formula, space group, case, theory, ionisation energy [eV]
trigonal Al2AsBi(11-20) surface, "P3m1, #156", 4.2 Å thick, HSE06, 5.55
monoclinic SnGeS2(010) surface, "Cm, #8", 7.8 Å thick, revPBE, 4.53